Computed values

| formula | case | functional | remark | transition-state Bader charge of the reacting O atom [e] | transition-state Bader charge of the reacting H atom [e] | transition-state Bader charge of the reacting Mn atom [e] | transition-state Bader charge of the reacting N atom [e] |
|---|---|---|---|---|---|---|---|
| amorphous SiO2 surface with an OH density of 4.1 nm⁻² | reaction O-H* + Mn(iPr-amd)2 → O-Mn(iPr-amd)* + HiPr-amd (Mn(iPr-amd)2 = bis(N,N'-diisopropylacetamidinato)manganese) at a full inhibitor layer of (dimethylamino)trimethylsilane (bound by SiMe3(NMe2) + H* → SiC3H9* + C2H7N; 2.8 per nm²), less one molecule per cell,, surface cell area 1.45 nm² | r²SCAN+rVV10 | one patch of a glass that a learned potential made; the slab has a lower form | -1.53 | 0.62 | 1.43 | -1.30 |